Simulation summary

| crystal | system | method | remark | E_tot w.r.t. the polar form [meV per 4-atom cell] |
|---|---|---|---|---|
| SnS-structured monolayer SnSiSSe with Si and S uppermost and Sn and Se lowermost | in a form with the cell's two metals shifted opposite ways, on the polar form's lattice | DFT-r2SCAN | not checked against measurements; the gap closes away from the polar form, so it's sensitive to the k-mesh | 223.81 |
| single-layer SnS-type Si2STe with upper Si/S and lower Si/Te atoms | high-symmetry nonpolar form, at the FE lattice parameters | r2SCAN+rVV10 | not checked against measurements; the gap closes away from the polar form, so it's sensitive to the k-mesh | 752.08 |
| single-layer SnS-type Ge2SSe with upper Ge/S and lower Ge/Se atoms | in a form with the cell's two metals shifted opposite ways, on the polar form's lattice | r2SCAN+rVV10 | not checked against measurements; the gap closes away from the polar form, so it's sensitive to the k-mesh | 238.08 |
| an SnS-type monolayer of SnSe | at +1% biaxial strain, in a form that is relaxed from a start with the two planes slid opposite ways, and the metals close together between the chalcogens, on the polar form's lattice | DFT (LDA) | not checked against measurements | 337.98 |
| single-layer SnS-type Si2SeTe with upper Si/Se and lower Si/Te atoms | diagonal polar distortion, relaxed lattice parameters | DFT-r2SCAN | not checked against measurements; the gap closes away from the polar form, so it's sensitive to the k-mesh | 91.86 |
| monolayer SnS in the SnS-type structure | at -2% strain along the armchair axis with the other axis held, in a form that is relaxed from a start with the two planes slid opposite ways, and the metals close together between the chalcogens, on the polar form's lattice | DFT (LDA) | not checked against measurements; the gap closes, so it's sensitive to the k-mesh; it has no polar well | 526.73 |
| monolayer PbGeSe2 in the SnS structure, Ge and Se on top, Pb and Se at the bottom | high-symmetry nonpolar form, at the FE lattice parameters | DFT (LDA) | not checked against measurements | 82.32 |
| an SnS-type monolayer of PbSnSeTe (Sn and Te above, Pb and Se below) | in a form with no polar shift, on its own relaxed lattice | DFT-r2SCAN | not checked against measurements | 6.54 |
| single layer of SnS-type SnTe | at +2% strain along the zigzag axis with the other axis held, in a form with the polar displacement turned along the zigzag axis, on the polar form's lattice | r2SCAN+rVV10 | not checked against measurements | 2.26 |
| single layer of SnS-type SiS | zigzag polar variant, lattice held at that of the polar form | r2SCAN+rVV10 | not checked against measurements; the gap closes away from the polar form, so it's sensitive to the k-mesh; the gap closes, so it's sensitive to the k-mesh | 1455.40 |